Simulation summary

Ba₃SrTaNbO₉ (space group P3m1), +2% biaxial strain in the (0001) plane by HSE06 => strain perpendicular to the (0001) plane -2.456 %
La3BiSe2 (space group P-3m1), +0.5% biaxial strain in the (0001) plane by r2SCAN => strain perpendicular to the (0001) plane -0.559 %
Ta₃CrAl₂C₂ (space group P3m1), +1% biaxial strain in the (0001) plane by r2SCAN => strain perpendicular to the (0001) plane -0.771 %
ordered Y₂Hf₀.₅Zr₁.₅O₇ (space group R3̄m), +3% biaxial strain in the (0001) plane by r2SCAN => strain perpendicular to the (0001) plane -2.145 %
MnCo₄Te₆ (space group R3̄), -1% biaxial strain in the (0001) plane by PBEsol (remark: not the ground state) => strain perpendicular to the (0001) plane 1.198 %
Ru₂AgCu₄ (space group R3m), +2.25% biaxial strain in the (0001) plane by r2SCAN => strain perpendicular to the (0001) plane -1.756 %
W2CoAl3 (space group R-3m), -1.5% biaxial strain in the (0001) plane by r2SCAN => strain perpendicular to the (0001) plane 0.757 %
WSe₂ (tungsten diselenide) (space group P6̄m2), -3% biaxial strain in the (0001) plane by HSE06+D3 => strain perpendicular to the (0001) plane 1.052 %
NbS (space group P-6m2), +1.5% biaxial strain in the (0001) plane by r2SCAN => strain perpendicular to the (0001) plane -0.954 %
Ta₂WVTe₈ (space group P3m1), -0.8% biaxial strain in the (0001) plane by r2SCAN+rVV10 => strain perpendicular to the (0001) plane 0.347 %
Ge₂S₃H₂ (space group R3̄), -0.75% biaxial strain in the (0001) plane by HSE06+D3 => strain perpendicular to the (0001) plane 0.743 %
NbMo₃CN₃ (space group P3m1), +1.6% biaxial strain in the (0001) plane by r2SCAN => strain perpendicular to the (0001) plane -0.912 %
ordered Hg₀.₂₅Zn₀.₇₅S₀.₂₅Te₀.₇₅ (space group R3m), +0.75% biaxial strain in the (0001) plane by r2SCAN => strain perpendicular to the (0001) plane -0.462 %
SnZnSSe (space group P3m1), +2% biaxial strain in the (0001) plane by r2SCAN+rVV10 => strain perpendicular to the (0001) plane -1.545 %
ordered In₀.₂₅Al₀.₇₅S (space group P6₃mc), +1% biaxial strain in the (0001) plane by HSE06+D3 => strain perpendicular to the (0001) plane -0.437 %
ordered Mg₀.₂₅Cd₀.₂₅Hg₀.₅Se (space group P3m1), -2% biaxial strain in the (0001) plane by r2SCAN => strain perpendicular to the (0001) plane 1.810 %
SrLu₂HfO₆ (space group R3̄), -1% biaxial strain in the (0001) plane by HSE06 => strain perpendicular to the (0001) plane 0.561 %
Ga₄Al₃P₃Sb₄ (space group R3m), +1.6% biaxial strain in the (0001) plane by r2SCAN => strain perpendicular to the (0001) plane -0.722 %
Sr6Pt2Au (space group P-31m), +2.4% biaxial strain in the (0001) plane by r2SCAN => strain perpendicular to the (0001) plane -2.203 %
TaSn₃SSe₇ (space group P3m1), +0.5% biaxial strain in the (0001) plane by r2SCAN+D3(BJ) => strain perpendicular to the (0001) plane -0.352 %
MgLa₂ZrO₆ (space group R3̄), +0.5% biaxial strain in the (0001) plane by HSE06 => strain perpendicular to the (0001) plane -0.319 %
HfN (hafnium nitride) (space group P6̄2m), -3% biaxial strain in the (0001) plane by r2SCAN => strain perpendicular to the (0001) plane 1.526 %
Hf₂Sn₃S₂Se₈ (space group P3m1), +4.5% biaxial strain in the (0001) plane by HSE06+D3 => strain perpendicular to the (0001) plane -3.029 %
HfZrTaSe₆ (space group P3m1), +0.5% biaxial strain in the (0001) plane by r2SCAN+D3(BJ) => strain perpendicular to the (0001) plane -0.218 %